{"compound": "Ba2Sc2(B2O5)(BO3)2", "space_group": "C2/c", "system": "holes", "method": "r2SCAN + SOC", "Seebeck coefficient at 300 K and a carrier concentration of 1e+18 cm⁻³ [μV/K]": 682, "Seebeck coefficient at 300 K and a carrier concentration of 1e+19 cm⁻³ [μV/K]": 484, "Seebeck coefficient at 300 K and a carrier concentration of 1e+20 cm⁻³ [μV/K]": 287, "Seebeck coefficient at 300 K and a carrier concentration of 1e+21 cm⁻³ [μV/K]": 101}
{"compound": "Bi12SnO20", "space_group": "I23", "method": "r²SCAN", "remark": "signs depend on the cell's orientation", "second-harmonic generation coefficient d14 [pm/V]": -3.08}
{"compound": "praseodymium oxide bromide", "space_group": "P4/nmm", "method": "r2SCAN+rVV10", "shortest Pr–O bond length [Å]": 2.37, "shortest Pr–Br bond length [Å]": 3.27}
{"compound": "barium calcium molybdenum oxide Ba3CaMo2O9", "space_group": "C2", "system": "calculated at 300 K", "method": "r2SCAN+U", "lattice thermal conductivity κ_L [W/(m·K)]": 2.4, "k_L (no isotope scattering) [W/(m·K)]": 2.4, "phonon thermal conductivity for a grain size of 100 nm [W/(m·K)]": 2.0, "lattice thermal diffusivity α_L [mm²/s]": 1.0, "C_V [MJ/(m³ K)]": 2.35, "heat-capacity-weighted phonon–phonon linewidth in per cent of frequency": 3.1}
{"compound": "Ca2Zr3O8", "space_group": "C2/m", "method": "r²SCAN", "average on-site force constant of Ca [N/m]": 117, "average on-site force constant of Zr [N/m]": 379, "average on-site force constant of O [N/m]": 187}
{"compound": "KAg2FeV2O8", "space_group": "P-3", "method": "r2SCAN+U", "average on-site force constant of K [N/m]": 26, "average on-site force constant of Ag [N/m]": 59, "average on-site force constant of Fe [N/m]": 208, "average on-site force constant of V [N/m]": 735, "average on-site force constant of O [N/m]": 221}
{"compound": "MgHgSi2P4", "space_group": "I-4", "method": "r²SCAN", "powder d_eff [pm/V]": 63.2, "largest nonlinear optical coefficient d with fundamental and second harmonic polarised in the same direction [pm/V]": 86.3, "Miller's rule coefficient Δ [pm/V]": 0.094}
{"compound": "zinc orthosilicate-II", "system": "calculated at 300 K", "method": "r²SCAN", "frequency at 50% cumulative lattice thermal conductivity for 100 nm grains [cm⁻¹]": 78, "frequency at 90% cumulative lattice thermal conductivity for 100 nm grains [cm⁻¹]": 191}